{"formula": "adsorbed RuO4 on CH3-terminated amorphous SiO2, with 4.1 CH3 per nm² bonded to surface Si", "case": "coverage 0.69 per nm², intact", "xc": "r2SCAN+rVV10", "remark": "one small patch, and a learned potential made the glass; at best metastable, as a reacted form is lower in r2SCAN+rVV10", "smallest interatomic distance between non-bonded adsorbate Ru and surface O atoms [Å]": 3.36, "maximum change in Ru–O bond length upon adsorption [Å]": 0.004}